Calculated properties

- N₂H₄(ads) on bare β-phase Si₃N₄(0001), undissociated, 0.67 molecules/nm²: r2SCAN+rVV10 (remark: the surface is metastable, as it has a lower form) shortest adsorbate–surface N–Si distance 1.84 Å, H-bond distance (shortest), adsorbate N-H donor, H···N acceptor 1.79 Å, largest adsorption-induced change in N-H bond length 0.037 Å, largest adsorption-induced change in N-N bond length 0.022 Å
- Nb₄N₃ (I4/mmm, No. 139), Ni diffusion via vacancies, Nb-site species + V_Nb pair, chemical-potential range cut off by elemental precipitation or spontaneous vacancies, stability against other compounds not imposed: RPBE on r2SCAN geometries (remark: the same calculation in r2SCAN missed its lab check; a lower path may be missing; diffusion in real samples may be far faster) Q with thermal equilibrium vacancies (Nb-rich limit) 4.11 eV, Q with thermal equilibrium vacancies (N-rich limit) 2.73 eV
- Au (Fm-3m), F trapped at a vacancy: r2SCAN+rVV10 on rescaled r2SCAN geometries (remark: not checked against measurements; it has a very soft mode at the vacancy, so its vibrations are rough) log10 of the vacancy concentration per host atom required to trap 50% of the F at 100 °C -22.7, log10 of the vacancy concentration per host atom required to trap 50% of the F at 400 °C -13.3, log10 of the vacancy concentration per host atom required to trap 50% of the F at 800 °C -8.9
- the reaction HCOOH* → HCOO* + H* on Ir(111) precovered with 1.9 (MeCp) per nm², 1.61 nm² cell: optB88-vdW//rev-vdW-DF2 (remark: the same calculation in rev-vdW-DF2 missed its lab check on clean surfaces' barriers; the clean surface's cell may differ in width) transition-state energy relative to that on the clean surface, both referenced to the gas phase -0.13 eV